{"compound": "clean TiN(100) surface", "system": "RuO4 adsorbed on a full inhibitor layer of octylphosphonic acid (bound by OctPO3H2 → PC8H18O3* + ½ H2; 5.0 per nm²), in-plane cell area 1.78 nm²", "method": "optB88-vdW//r2SCAN+rVV10", "remark": "not checked against measurements; its electronic state is in doubt", "energy of molecular adsorption, with negative values meaning bound [eV]": -4.28}
{"compound": "disordered RuO2 layer on Ru(0001), with 3.8 OH per nm² (a model of ruthenium's native oxide)", "system": "dichlorobis(cyclopentadienyl)hafnium adsorbed, 1.57 nm² cell", "method": "RPBE//r2SCAN+rVV10", "remark": "not checked against measurements; includes a rearrangement of the surface; its electronic state is in doubt; one patch of a glass that a learned potential made", "energy of molecular adsorption, with negative values meaning bound [eV]": 0.74}
{"compound": "model SiOCH: methylated a-SiO₂, 2.8 Si-CH₃ nm⁻², 1.4 OH nm⁻²", "system": "tricarbonyl(trimethylenemethane)ruthenium adsorbed on a full inhibitor layer of (3-aminopropyl)triethoxysilane (bound by APTES + H* → SiC7H18NO2* + C2H6O; 0.7 per nm²), in-plane cell area 1.45 nm²", "method": "r2SCAN+rVV10", "remark": "not checked against measurements; one patch of a glass that a learned potential made; the slab may have a lower form", "energy of molecular adsorption, with negative values meaning bound [eV]": -0.66}
{"compound": "a-Al₂O₃ (7.2 OH/nm²)", "system": "diethylzinc adsorbed on a full inhibitor layer of (dimethylamino)trimethylsilane (bound by SiMe3(NMe2) + H* → SiC3H9* + C2H7N; 2.7 per nm²), in-plane cell area 1.11 nm²", "method": "rev-vdW-DF2//r2SCAN+rVV10", "remark": "not checked against measurements; one patch of a glass that a learned potential made; the slab has a lower form", "energy of molecular adsorption, with negative values meaning bound [eV]": -0.62}
{"compound": "Si₀.₅Ge₀.₅(100) with OH on each dimer's Si and H on its Ge, on alternate sides of the row", "system": "MoF6 adsorbed, in-plane cell area 1.22 nm²", "method": "HSE06-D3(BJ)//r2SCAN+rVV10", "remark": "not checked against measurements; an electron probably moves on adsorption; its electronic state is in doubt; one random arrangement of the alloy", "energy of molecular adsorption, with negative values meaning bound [eV]": -1.07}
{"compound": "bare Cu(111)", "system": "H2O adsorbed on a full inhibitor layer of isopropanol (bound by iPrOH → C3H7O* + ½ H2; 3.4 per nm²), 1.48 nm² cell", "method": "rev-vdW-DF2//r2SCAN+rVV10", "remark": "r2SCAN+rVV10 missed its lab check on layers' densities and losses", "energy of molecular adsorption, with negative values meaning bound [eV]": -0.28}
{"compound": "pristine Pt(111)", "system": "MoCl5 adsorbed on a full inhibitor layer of pyridine (bound by pyridine → C5H4N* + ½ H2; 4.2 per nm²), less one molecule per cell,, in-plane cell area 1.67 nm²", "method": "r2SCAN+rVV10", "remark": "not checked against measurements; the inhibitors move aside, over an unknown barrier", "energy of molecular adsorption, with negative values meaning bound [eV]": -2.41}
{"compound": "GaN(0001) with 3/4 ML OH and 1/4 ML H₂O on the top-layer Ga atoms", "system": "tricarbonyl(trimethylenemethane)ruthenium adsorbed, in-plane cell area 1.05 nm²", "method": "rev-vdW-DF2//r2SCAN+rVV10", "remark": "not checked against measurements; the polar slab has an unscreened field; the slab has a lower form", "energy of molecular adsorption, with negative values meaning bound [eV]": -0.42}
{"compound": "a-HfO₂ (6.7 OH nm⁻²) bearing Ru(chd)(CO)₂* from Ru(chd)(CO)₃ → Ru(chd)(CO)₂* + CO", "system": "H2 adsorbed, in-plane cell area 1.19 nm²", "method": "HSE06-D3(BJ)//r2SCAN+rVV10", "remark": "not checked against measurements; one patch of a glass that a learned potential made", "energy of molecular adsorption, with negative values meaning bound [eV]": -0.12}
{"compound": "pristine Co(0001)", "system": "tricarbonyl(trimethylenemethane)ruthenium adsorbed on a full inhibitor layer of trimethoxy(propyl)silane (bound by Si(nPr)(OMe)3 → SiC6H15O3* + ½ H2; 1.4 per nm²), in-plane cell area 1.47 nm²", "method": "rev-vdW-DF2//r2SCAN+rVV10", "remark": "not checked against measurements; it binds more strongly between the inhibitors", "energy of molecular adsorption, with negative values meaning bound [eV]": -0.45}
{"compound": "bare Ru(0001)", "system": "(cyclopentadienyl)tris(dimethylamido)hafnium adsorbed on a full inhibitor layer of (dimethylamino)trimethylsilane (bound by SiMe3(NMe2) → SiC5H14N* + ½ H2; 1.9 per nm²), 1.57 nm² cell", "method": "r2SCAN+rVV10", "remark": "not checked against measurements", "energy of molecular adsorption, with negative values meaning bound [eV]": -0.78}
{"compound": "pristine Mo(110)", "system": "AlCl3 adsorbed, in-plane cell area 1.12 nm²", "method": "r2SCAN+rVV10", "energy of molecular adsorption, with negative values meaning bound [eV]": -2.89}
{"compound": "bare W(110)", "system": "tetrakis(dimethylamido)hafnium adsorbed on a full inhibitor layer of dichlorodimethylsilane (bound by SiMe2Cl2 → SiC2H6* + 2 Cl*; 2.0 per nm²), 1.48 nm² cell", "method": "optB88-vdW//r2SCAN+rVV10", "remark": "not checked against measurements; the inhibitors move aside, over an unknown barrier", "energy of molecular adsorption, with negative values meaning bound [eV]": -0.92}
{"compound": "amorphous MoO3 with 4.1 OH per nm² (a model of molybdenum's native oxide)", "system": "tetrakis(dimethylamido)hafnium adsorbed on a full inhibitor layer of bis(dimethylamino)dimethylsilane (bound by SiMe2(NMe2)2 + H* → SiC4H12N* + C2H7N; 2.0 per nm²), less one molecule per cell,, 1.46 nm² cell", "method": "optB88-vdW//r2SCAN+rVV10", "remark": "not checked against measurements; its electronic state is in doubt; one patch of a glass that a learned potential made", "energy of molecular adsorption, with negative values meaning bound [eV]": -2.13}
{"compound": "amorphous Si₂N₂O substrate exposing 1.7 NH₂, 3.4 OH and 3.4 NH sites per square nanometer", "system": "bis(ethylbenzene)molybdenum adsorbed, in-plane cell area 1.18 nm²", "method": "ωB97M-V//r2SCAN+rVV10", "remark": "not checked against measurements; one patch of a glass that a learned potential made; the slab has a lower form", "energy of molecular adsorption, with negative values meaning bound [eV]": -1.10}
{"compound": "amorphous Si₃N₄ surface with 4.3 NH₂ nm⁻² and 4.3 NH nm⁻²", "system": "tricarbonyl(trimethylenemethane)ruthenium adsorbed on a full inhibitor layer of pinacolborane (bound by HBpin + H* → BC6H12O2* + H2; 1.7 per nm²), less one molecule per cell,, in-plane cell area 1.16 nm²", "method": "rev-vdW-DF2//r2SCAN+rVV10", "remark": "not checked against measurements; one patch of a glass that a learned potential made; the slab has a lower form", "energy of molecular adsorption, with negative values meaning bound [eV]": -0.67}